rev-vdW-DF2 gives Ge_Mo in the outermost atomic layer of Mo(111) a h_Ge above the clean-surface top atomic plane of 0.13 Å, a shift of Ge from its lattice site of 0.13 Å, a d_min(Ge–Mo) of 2.65 Å, a Bader charge of the germanium atom of -0.43 e and a maximum host-atom displacement of 0.07 Å.
rev-vdW-DF2 predicts that the Ge_Ni defect 0.7 Å beneath the Si-terminated (111) surface of NiSi2 (optimized geometry has Ge off its nominal site) has a h_Ge above the clean-surface top atomic plane of 1.52 Å, a shift of Ge from its lattice site of 2.24 Å, a d_min(Ge–Si) of 2.58 Å, a Bader charge of the germanium atom of 0.12 e and a maximum host-atom displacement of 0.13 Å.
rev-vdW-DF2 predicts that Ge in place of one W atom 3.1 Å below the W(100) surface has a h_Ge above the clean-surface top atomic plane of -3.12 Å, a shift of Ge from its lattice site of 0.05 Å, a d_min(Ge–W) of 2.71 Å, a Bader charge of the germanium atom of -0.29 e and a maximum host-atom displacement of 0.05 Å.
rev-vdW-DF2 gives Ge in place of one Ru atom 2.3 Å below the Ru(10-11) surface a h_Ge above the clean-surface top atomic plane of -2.30 Å, a shift of Ge from its lattice site of 0.03 Å, a d_min(Ge–Ru) of 2.61 Å, a Bader charge of the germanium atom of 0.33 e and a maximum host-atom displacement of 0.05 Å.
rev-vdW-DF2 predicts that germanium incorporated at one Al lattice site 4.7 Å beneath the Al-terminated (001) surface of CuAl2 (θ) (remark: not fully relaxed; run without spin, though it may be magnetic) has a h_Ge above the clean-surface top atomic plane of -4.71 Å, a shift of Ge from its lattice site of 0.07 Å, a d_min(Ge–Cu) of 2.59 Å, a d_min(Ge–Al) of 2.63 Å, a Bader charge of the germanium atom of -0.56 e and a maximum host-atom displacement of 0.07 Å.
rev-vdW-DF2 predicts that Ge in place of one Cu atom 2.1 Å below the Cu(111) surface has a h_Ge above the clean-surface top atomic plane of -2.06 Å, a shift of Ge from its lattice site of 0.00 Å, a d_min(Ge–Cu) of 2.57 Å, a Bader charge of the germanium atom of 0.06 e and a maximum host-atom displacement of 0.06 Å.
rev-vdW-DF2 predicts that the Ge_Rh substitutional defect 0.8 Å beneath the Si-terminated MnP-type RhSi(011) surface (lattice parameters b < a < c, Ge moves off the lattice site on relaxation) (remark: metastable, as the impurity lies lower away from the site) has a h_Ge above the clean-surface top atomic plane of 0.68 Å, a shift of Ge from its lattice site of 1.52 Å, a d_min(Ge–Si) of 2.62 Å, a d_min(Ge–Rh) of 2.63 Å, a Bader charge of the germanium atom of 0.22 e and a maximum host-atom displacement of 0.29 Å.
rev-vdW-DF2 predicts that Ge_Pd in Pd(111) (site depth 2.3 Å) has a h_Ge above the clean-surface top atomic plane of -2.18 Å, a shift of Ge from its lattice site of 0.08 Å, a d_min(Ge–Pd) of 2.67 Å, a Bader charge of the germanium atom of 0.60 e and a maximum host-atom displacement of 0.03 Å.
rev-vdW-DF2 predicts that the Ge_Al defect in the topmost plane of the Al-terminated (110) surface of Al3Ta has a h_Ge above the clean-surface top atomic plane of -0.03 Å, a shift of Ge from its lattice site of 0.03 Å, a d_min(Ge–Al) of 2.62 Å, a d_min(Ge–Ta) of 2.81 Å, a Bader charge of the germanium atom of -1.28 e and a maximum host-atom displacement of 0.03 Å.